Calculated properties

formula	case	theory	remark	result
amorphous SiO2 surface with 4.1 fluorine atoms per square nanometer	etch step (*O)SiF3 + FNO(g) → *ONO + SiF4(g) (FNO breaking the last Si-O back bond; once the site has reacted with 2 HF), Si center with bond distances of 1.56, 1.57 and 1.57 Å to F and 1.60 Å to O before reaction, 1.60 Å bond cleaved, 1.45 nm² simulation cell	r2SCAN+rVV10	not checked against measurements; one patch of a glass that a learned potential made; one site of one small amorphous model; the surface is metastable, as it has a lower form	adsorption energy E_ads before reaction (negative = exothermic) -0.40 eV; net energy change from isolated reactants to isolated products 0.21 eV; energy of the separated products relative to the separated reactants for the best site found -0.01 eV; relative energy of the adsorbed product state (separated reactants = 0) -0.02 eV
(100) silicon with a 2×1 dimer reconstruction and every dimer atom singly Br-terminated	etch step (*Si)2SiBr2 + H2O(g) → (*Si)SiBr2(OH) + *SiH (H2O breaking the Si-Si back bond; once the site has reacted with 1 Br2), 1.18 nm² surface cell	HSE06-D3(BJ)//r2SCAN+rVV10	not checked against measurements; includes the strain of a crowded layer; one ligand starts as a bridge to another atom	adsorption energy E_ads before reaction (negative = exothermic) -0.21 eV; reaction energy E_rxn of product formation at the best site located, referenced to infinitely separated reactants -1.41 eV